Computed values

| Compound | Space group | Functional | Shear modulus (Hill average) [GPa] | Young's modulus (Hill average) [GPa] | Highest zone-centre vibration of the computed cell [cm⁻¹] | Poisson's ratio (Hill average) | Longitudinal speed of sound in a polycrystal [km/s] | Transverse speed of sound in a polycrystal [km/s] |
|---|---|---|---|---|---|---|---|---|
| ScAl2In3N6 | P2/m | PET-OMat-S (machine-learned potential) | 105.1 | 264.4 | 660.8 | 0.258 | 7.080 | 4.044 |